First-principles data

At the DFT-r2SCAN level, UHf4N5 (R-3m) shows an enthalpy of formation of -1.85 eV atom⁻¹.

According to DFT-r2SCAN, BaCd(CO3)2 (P6_3/m, no. 176) has an enthalpy of formation of -1.95 eV atom⁻¹.

According to r2SCAN+rVV10, GdNiZnGa3 (Cmcm) has an enthalpy of formation of -0.54 eV atom⁻¹.

At the r2SCAN+U level, titanium(IV) oxide (P-31m, no. 162) (without spin polarization) shows an enthalpy of formation of -3.21 eV atom⁻¹. As measured, TiO2 (phase not stated) has a formation enthalpy of -944.7 kJ/mol (298 K).

At the DFT-r2SCAN level, Cs2TeBr2F4 (I4/mmm) shows an enthalpy of formation of -2.15 eV atom⁻¹.

According to DFT-r2SCAN, SrLaNi4Pt6 (P6/mmm, no. 191) has an enthalpy of formation of -0.61 eV atom⁻¹.

According to r2SCAN+U+rVV10, spinel dicobalt titanate (Fd-3m, no. 227) has an enthalpy of formation of -2.11 eV atom⁻¹. In the lab, Co2TiO4 (Fd-3m) shows a formation enthalpy of -1447 kJ/mol, or -2.1428 eV/atom (298 K).

According to DFT-PBE, reidite-type hafnium(IV) silicate has an enthalpy of formation of -3.05 eV atom⁻¹. In experiments on HfSiO4 (hafnon (zircon structure), I41/amd), the formation enthalpy is -2050.6 kJ/mol, or -3.5422 eV/atom (298 K, drop solution calorimetry).

According to DFT-HSE06, LiLu2SbO6 (R3) has an enthalpy of formation of -2.64 eV atom⁻¹.

According to DFT-r2SCAN, sulvanite-type Cu3TaS4 (P-43m) has an enthalpy of formation of -0.72 eV atom⁻¹.

At the DFT-r2SCAN level, sodium hafnate (C2/m, no. 12) shows an enthalpy of formation of -2.85 eV atom⁻¹.

At the DFT-r2SCAN level, Pd2FeAl (I4/mmm, no. 139) shows an enthalpy of formation of -0.50 eV atom⁻¹.

At the r2SCAN+rVV10 level, PtTl (P6/mmm) shows an enthalpy of formation of -0.15 eV atom⁻¹.

At the r2SCAN+rVV10 level, Cs2Tl5SbF10 (P1, no. 1) shows an enthalpy of formation of -2.26 eV atom⁻¹.

According to DFT-r2SCAN, Zr5RhSb3 (P6_3/mcm, no. 193) has an enthalpy of formation of -0.83 eV atom⁻¹.

At the r2SCAN+D3 level, Ti2PTe2 (R-3m, no. 166) shows an enthalpy of formation of -1.04 eV atom⁻¹.

According to r2SCAN+U, Ni2Mn3F10 (C2/m, no. 12) has an enthalpy of formation of -2.69 eV atom⁻¹.

According to DFT-r2SCAN, Cu2AuZn (P4/nmm, no. 129) has an enthalpy of formation of -0.10 eV atom⁻¹.

At the r2SCAN+U level, NiMo2O6 (P4_2/mnm, no. 136) shows an enthalpy of formation of -1.76 eV atom⁻¹.

According to r2SCAN+U, CrReF6 (I4/mmm, no. 139) has an enthalpy of formation of -2.45 eV atom⁻¹.

According to DFT-r2SCAN, LaRuNH2 (P4/mmm, no. 123) has an enthalpy of formation of -0.69 eV atom⁻¹.

According to DFT-r2SCAN, Y3Np2Au2In4 (Pbam) has an enthalpy of formation of -0.67 eV atom⁻¹.

At the DFT-PBE level, Mg2NbNi3Sb3 (I-4m2, no. 119) shows an enthalpy of formation of -0.39 eV atom⁻¹.

According to DFT-r2SCAN, RbNa2Mo3As3 (P2_1/m, no. 11) (without spin polarization) has an enthalpy of formation of -0.37 eV atom⁻¹.

At the DFT-r2SCAN level, CaCuN (P4/mmm) shows an enthalpy of formation of -0.57 eV atom⁻¹.

According to DFT-PBE, TiMoP2 (Imm2) has an enthalpy of formation of -0.94 eV atom⁻¹.

According to DFT-PBE, IrS2 (Pa-3) has an enthalpy of formation of -0.30 eV atom⁻¹. Experimentally, IrS2 (Pnma) has a formation enthalpy of -33 kcal/mol, or -0.477 eV/atom (298 K).

At the r2SCAN+rVV10 level, Cd2Mn5Fe2S10 (P-1, no. 2) shows an enthalpy of formation of -0.78 eV atom⁻¹.

According to r2SCAN+rVV10, KNa2PS4 (I-42m) has an enthalpy of formation of -1.09 eV atom⁻¹.

At the r2SCAN+U+rVV10 level, Cu2CoI4 (P-42m, no. 111) shows an enthalpy of formation of -0.22 eV atom⁻¹.

At the r2SCAN+U level, MnOsF7 (P3m1, no. 156) shows an enthalpy of formation of -2.27 eV atom⁻¹.

According to DFT-HSE06, Li3AlSe3 (Cm, no. 8) has an enthalpy of formation of -1.27 eV atom⁻¹.